First-principles data

We ran DFT (r2SCAN) on MgPSbSi in I212121 and found that its computed smallest direct band-gap energy Eg,dir is 1.07 eV. When CuMg2InS4 in Pmn21 is calculated with hybrid DFT (HSE06), the computed smallest direct band-gap energy Eg,dir is 2.43 eV. Experimentally, AlCuSe4Sn (tetragonal) has a band gap of 1.9 eV. When AlCuSe4Sn in I-4 is calculated with r²SCANh, the computed smallest direct band-gap energy Eg,dir is 1.67 eV, the computed E_gap with SO coupling is 1.60 eV, the ρ_calc is 4.95 g/cc and the E_hull (compound itself excluded from the hull) is 4 meV atom⁻¹. When La3AlO6 in Cmc21 is calculated with r²SCANh, the computed smallest direct band-gap energy Eg,dir is 5.63 eV, the computed E_gap with SO coupling is 5.61 eV, the ρ_calc is 5.79 g/cc and the E_hull (compound itself excluded from the hull) is 24 meV atom⁻¹. When magnesium selenite in Pnma is calculated with HSE06+D3, the computed smallest direct band-gap energy Eg,dir is 5.99 eV, the ρ_calc is 4.57 g/cc and the E_hull (compound itself excluded from the hull) is 18 meV atom⁻¹. We ran hybrid DFT (HSE06) on AgBaBiSe3 in Cmcm and found that its computed smallest direct band-gap energy Eg,dir is 2.03 eV, its ρ_calc is 6.83 g/cc and its E_hull (compound itself excluded from the hull) is 6 meV atom⁻¹. Experiment gives Ga2O3 (C2/m) a smallest direct gap of 4.76 eV (β, monoclinic) and a band gap of 4.9 eV (monoclinic). We ran hybrid DFT (HSE06) on beta-Ga2O3 in C2/m and found that its computed smallest direct band-gap energy Eg,dir is 4.20 eV and its computed E_gap with SO coupling is 4.18 eV. We ran hybrid DFT (HSE06) on Au3Lu3Sb4 in I-43d and found that its computed smallest direct band-gap energy Eg,dir is 1.18 eV. When S2SeZn3 in P3m1 is calculated with hybrid DFT (HSE06), the computed smallest direct band-gap energy Eg,dir is 2.62 eV, the computed E_gap with SO coupling is 2.49 eV, the ρ_calc is 4.47 g/cc and the E_hull (compound itself excluded from the hull) is 11 meV atom⁻¹. When KPt2Se3 in R-3m is calculated with hybrid DFT (HSE06), the computed smallest direct band-gap energy Eg,dir is 1.62 eV and the computed E_gap with SO coupling is 1.50 eV. When germanium ditelluride in P21/c is calculated with hybrid DFT (HSE06), the computed smallest direct band-gap energy Eg,dir is 0.90 eV. We ran hybrid DFT (HSE06) on Cs2S3Si in C2/m and found that its computed smallest direct band-gap energy Eg,dir is 4.11 eV and its computed E_gap with SO coupling is 4.07 eV.